{"compound": "Lu1 Mn1 O1 Te2", "space_group": "No. 12", "method": "v2-sregTM", "density of states N(E) averaged over approximately EF ± 0.2 eV [states/eV per atom]": 0.237, "spin polarisation in the vicinity of the Fermi level [%]": 66.12, "highest spin moment of any atom [Bohr magnetons]": 4.058}
{"compound": "As3 Ga6 In1 P4", "space_group": "No. 160", "method": "HSE06", "effective mass of electrons [mₑ]": 0.10}